crystal, symmetry, theory, result, measured
AcPr2Rb3Te6, "C2/m, No. 12", r2SCAN+rVV10 shifted to the HSE06 gap, refractive index along c* at a wavelength of 589 nm 2.53; refractive index nb at 589 nm 2.78; refractive index for 589 nm light polarised parallel to the a-axis 2.78, -
Zn2HgK3F9, "P-3m1, No. 164", r2SCAN shifted to the HSE06 gap, "n⊥c (λ = 589 nm) 1.53; n (E ∥ c, λ = 589 nm) 1.54", -
LiH3Se2, "C2/m, No. 12", r2SCAN+rVV10 shifted to the HSE06 gap, n at 589 nm along the indicatrix axis 14° from the crystallographic c axis 1.76; principal refractive index at 589 nm (34° from a) 1.99; refractive index nb at 589 nm 2.00, -
GaSrH4I, "C2/m, No. 12", r2SCAN shifted to the HSE06 gap, principal refractive index at 589 nm (21° from a) 1.95; n at 589 nm along the indicatrix axis 26° from the crystallographic c axis 1.95; refractive index nb at 589 nm 1.96, -
VRb2S3, "Cmcm, No. 63", r2SCAN+rVV10 shifted to the HSE06 gap, "refractive index for 589 nm light polarised parallel to the a-axis 2.23; refractive index nb at 589 nm 2.85; n (E ∥ c, λ = 589 nm) 3.48", -
CrBeRbS3, "Cmcm, No. 63", r2SCAN shifted to the HSE06 gap, "refractive index for 589 nm light polarised parallel to the a-axis 2.68; refractive index nb at 589 nm 2.33; n (E ∥ c, λ = 589 nm) 2.80", -
Y4N2Te2S, "C2/m, No. 12", r2SCAN shifted to the HSE06 gap, n at 589 nm along the indicatrix axis 60° from the crystallographic c axis 2.72; principal refractive index at 589 nm (18° from a) 3.00; refractive index nb at 589 nm 3.01, -
KCs3Sb2O5, "Cm, No. 8", r2SCAN+rVV10 shifted to the HSE06 gap, principal refractive index at 589 nm (26° from a) 1.82; refractive index nb at 589 nm 1.89; n at 589 nm along the indicatrix axis 32° from the crystallographic c axis 1.92, -
Mo2ScO7F, "P2/c, No. 13", r2SCAN shifted to the HSE06 gap, principal refractive index at 589 nm (4° from a) 2.18; refractive index nb at 589 nm 2.21; index of refraction at 589 nm almost perpendicular to the ab-plane 2.23, -
C12H14N6O, "Cc, No. 9", r2SCAN+rVV10 shifted to the HSE06 gap, refractive index nb at 589 nm 1.70; principal refractive index at 589 nm (11° from a) 1.71; n at 589 nm along the indicatrix axis 24° from the crystallographic c axis 1.72, -
rubidium uranyl nitrate, "R-3c, No. 167", r2SCAN shifted to the HSE06 gap, "n⊥c (λ = 589 nm) 1.73; n (E ∥ c, λ = 589 nm) 1.56", -
NiNaHP2O7, "P-1, No. 2", r2SCAN+U shifted to the HSE06 gap, real part of the refractive index at 589 nm with the electric field 43° off the b axis 1.62; n at 589 nm along the indicatrix axis 22° from the crystallographic c axis 1.64; real part of the refractive index at 589 nm with the electric field 49° off the b axis 1.67, -
AgBaSeBr, "R-3m, No. 166", r2SCAN+rVV10 shifted to the HSE06 gap, "n⊥c (λ = 589 nm) 2.41; n (E ∥ c, λ = 589 nm) 2.29", -
AlGaHgSe4, "I-4, No. 82", r2SCAN+rVV10 shifted to the HSE06 gap, "n⊥c (λ = 589 nm) 3.02; n (E ∥ c, λ = 589 nm) 2.87", -
MnPbNa2Cl6, "R3, No. 146", r2SCAN+U+rVV10 shifted to the HSE06 gap, "n⊥c (λ = 589 nm) 1.87; n (E ∥ c, λ = 589 nm) 1.86", -
potassium ytterbium tungstate, "C2/c, No. 15", r2SCAN shifted to the HSE06 gap, n at 589 nm along the indicatrix axis 63° from the crystallographic c axis 1.91; principal refractive index at 589 nm (22° from a) 1.94; refractive index nb at 589 nm 1.96, "refractive index 2.021 (monoclinic, single crystal, at 633 nm, least principal value)"